Calculated properties

We ran r²SCAN on Ag at the Σ17 (530)[001] symmetric tilt grain boundary in bcc Mo (substituting for Mo, 1.15 solute atoms per nm²) and found that its smallest distance between an silver atom and any molybdenum atom is 2.75 Å, its net Bader charge of the Ag solute atom is -0.53 e and its dilation normal to the GB plane relative to the clean GB is 0.02 Å.